DFT results

amorphous Ta–Ti–O (17.1 at.% Ta, 13.4 at.% Ti and 69.5 at.% O)
functional: r²SCAN+rVV10
remark: a learned potential made the glass
mass per unit volume: 6.269 g/cm3
Young modulus: 97.187 GPa
mean cationic coordination number ⟨CN⟩: 5.590
average distance between bonded atoms: 1.943 Å
formation energy E_f: -3.127 eV per atom

amorphous Zr58Hf15Sc14Ta13 oxide
functional: r²SCAN+rVV10
remark: a learned potential made the glass
Cahill–Pohl κ_min at 300 K: 1.0 W/m-K
Cahill-Pohl lower limit to the thermal conductivity at high T: 1.2 W/m-K
longitudinal sound velocity: 5.48 km s⁻¹
transverse sound speed cT: 2.87 km s⁻¹

amorphous Al2HfO5, substitutional hydrogen impurity at the oxygen site
functional: hybrid DFT (HSE06)
remark: this method missed its lab check; a learned potential made the glass; only 2 of 6 sites gave a value
σ[ε_vert(-1→0) − E_VBM] over sites: 0.54 eV

amorphous Ge14Se65S21
functional: DFT (r2SCAN)
remark: a learned potential made the glass
static dielectric constant ε0: 6.749

amorphous Bi–W–Te–O (14.5 at.% Bi, 12.6 at.% W, 4.4 at.% Te and 68.5 at.% O)
functional: r²SCAN+rVV10
remark: a learned potential made the glass
electronic contribution to the dielectric constant: 4.24
static dielectric constant ε0: 23.0

amorphous Ge34As21Se45
functional: DFT (r2SCAN)
remark: a learned potential made the glass
static dielectric constant ε0: 13.098

amorphous La49Hf23Zr16Sc12 oxide
functional: r²SCAN+rVV10
remark: a learned potential made the glass
Cahill–Pohl κ_min at 300 K: 0.82 W/m-K
Cahill-Pohl lower limit to the thermal conductivity at high T: 0.90 W/m-K
longitudinal sound velocity: 4.79 km s⁻¹
transverse sound speed cT: 2.45 km s⁻¹

amorphous TiLaNb (atomic ratio Ti:La:Nb = 55:27:18)
functional: DFT (r2SCAN)
remark: a learned potential made the glass; the alloy has partly unmixed
cv (harmonic, 500 K): 0.304 kJ/(kg K)
cv (harmonic, 600 K): 0.306 kJ/(kg K)